amorphous Ga-Zn-O with Ga:Zn = 5:1, Ga atom (bonded to 4 O; 3.10 Å from the defect) at interstitial H (charge -1; as H on metal; nearest metals Ga at 1.7 Å, Zn at 1.7 Å, Ga at 3.0 Å, Ga at 3.1 Å and Ga at 3.2 Å) by r²SCAN (remark: such values missed their lab check; a learned potential made the glass; usually not the lowest form at this charge; includes a lasting rearrangement of the glass) → gallium-71 quadrupolar coupling C_Q -13.6 MHz, EFG asymmetry parameter η 0.42
non-crystalline In–Ga–Zn oxide with [In]:[Ga]:[Zn] = 1:2:1, Ga atom (bonded to 5 O at 1.85 to 2.04 Å), pristine, quenched model 8 by HSE06 on r2SCAN geometries (remark: such values missed their lab check; a learned potential made the glass) → gallium-71 quadrupolar coupling C_Q 13.5 MHz
non-crystalline In–Ga–Zn oxide with [In]:[Ga]:[Zn] = 1:1:4, Ga atom (bonded to 4 O; 2.41 Å from the defect) at interstitial H (charge +1; as a hydroxyl; nearest metals Zn at 2.4 Å, Ga at 2.4 Å, Zn at 2.6 Å, In at 2.7 Å and Ga at 3.3 Å) by LAK on r2SCAN geometries (remark: such values missed their lab check; a learned potential made the glass; includes a lasting rearrangement of the glass) → gallium-71 quadrupolar coupling C_Q 28.6 MHz
amorphous In-Ga-O with In:Ga = 3:1, Ga atom (bonded to 4 O; 2.95 Å from the defect) at an O vacancy with one H 2.6 Å away (charge -1; as H on metal; the missing O was bonded to 3 In; the metals nearest to the vacant site are In at 1.6 Å, In at 2.2 Å, In at 2.5 Å, In at 2.8 Å and Ga at 3.0 Å) by HSE06 on r2SCAN geometries (remark: such values missed their lab check; a learned potential made the glass; it may ionize in a larger cell; metals trap two of the electrons, and in HSE06 such forms are almost never as stable as charge +1; the sign means little, as η is near 1) → gallium-71 quadrupolar coupling C_Q 9.3 MHz
non-crystalline In–Ga–Zn oxide with [In]:[Ga]:[Zn] = 10:1:1, Ga atom (bonded to 4 O; 3.36 Å from the defect) at interstitial H (charge +1; as a hydroxyl; nearest metals In at 2.8 Å, Zn at 2.8 Å, In at 2.9 Å, Ga at 3.4 Å and In at 3.7 Å) by HSE06 on r2SCAN geometries (remark: such values missed their lab check; a learned potential made the glass; includes a lasting rearrangement of the glass) → gallium-71 quadrupolar coupling C_Q 27.1 MHz
amorphous In-Ga-O with In:Ga = 1:5, Ga atom (bonded to 4 O and 1 H; to 4 O without the defect; 1.76 Å from the defect) at an O vacancy holding one H (charge +1; as H on metal; the missing O was bonded to 3 Ga; nearest metals Ga at 1.8 Å, Ga at 2.0 Å, Ga at 2.1 Å, Ga at 3.1 Å and Ga at 3.6 Å) by LAK on r2SCAN geometries (remark: such values missed their lab check; a learned potential made the glass) → gallium-71 quadrupolar coupling C_Q -20.4 MHz
non-crystalline In–Ga–Zn oxide with [In]:[Ga]:[Zn] = 1:4:1, Ga atom (bonded to 5 O; 3.42 Å from the defect) at interstitial H (charge -1; as H on metal; nearest metals In at 1.8 Å, In at 3.0 Å, Ga at 3.1 Å, Ga at 3.2 Å and Ga at 3.2 Å) by r²SCAN (remark: such values missed their lab check; a learned potential made the glass; usually not the lowest form at this charge; includes a lasting rearrangement of the glass) → gallium-71 quadrupolar coupling C_Q 10.8 MHz, EFG asymmetry parameter η 0.61
amorphous In-Ga-O with In:Ga = 1:2, Ga atom (bonded to 5 O at 1.90 to 2.18 Å) (the higher in coupling of 2 such), pristine, quenched model 4 by HSE06 on r2SCAN geometries (remark: such values missed their lab check; a learned potential made the glass) → gallium-71 quadrupolar coupling C_Q -11.2 MHz
non-crystalline In–Ga–Zn oxide with [In]:[Ga]:[Zn] = 3:2:1, Ga atom (neighbours O at 1.84, 1.92, 2.00 and 2.02 Å; H at 1.75 Å; nearest metal In at 3.04 Å; 1.75 Å from the defect) at an O vacancy holding one H (charge +1; as H on metal; the missing O was bonded to 2 In and 1 Ga; nearest metals Ga at 1.8 Å, In at 2.2 Å, In at 2.3 Å, In at 3.6 Å and Ga at 3.7 Å) by HSE06 on r2SCAN geometries (remark: such values missed their lab check; a learned potential made the glass) → gallium-71 quadrupolar coupling C_Q -14.0 MHz, EFG asymmetry parameter η 0.75
non-crystalline In–Ga–Zn oxide with [In]:[Ga]:[Zn] = 1:3:2, Ga atom (bonded to 4 O; 3.64 Å from the defect) at interstitial H (charge -1; as H on metal; nearest metals Zn at 1.6 Å, Ga at 1.9 Å, Ga at 2.7 Å, Zn at 2.7 Å and Zn at 3.6 Å) by r²SCAN (remark: such values missed their lab check; a learned potential made the glass; usually not the lowest form at this charge) → gallium-71 quadrupolar coupling C_Q 8.6 MHz, EFG asymmetry parameter η 0.51
amorphous Ga-Zn-O with Ga:Zn = 1:5, Ga atom (bonded to 4 O; 3.12 Å from the defect) at an O vacancy (charge 0; the missing O was bonded to 1 Ga and 2 Zn; nearest metals Ga at 1.5 Å, Zn at 1.5 Å, Zn at 1.8 Å, Ga at 3.1 Å and Zn at 3.2 Å) by r²SCAN (remark: such values missed their lab check; a learned potential made the glass) → gallium-71 quadrupolar coupling C_Q -10.6 MHz, EFG asymmetry parameter η 0.62
glassy InGaZnO4, Ga atom (bonded to 5 O; to 4 O without the defect; 3.53 Å from the defect) at interstitial H (charge +1; as a hydroxyl; nearest metals Ga at 2.3 Å, In at 2.5 Å, Zn at 2.5 Å, In at 2.8 Å and In at 3.4 Å) by r²SCAN (remark: such values missed their lab check; a learned potential made the glass; includes a lasting rearrangement of the glass) → gallium-71 quadrupolar coupling C_Q 12.2 MHz, EFG asymmetry parameter η 0.56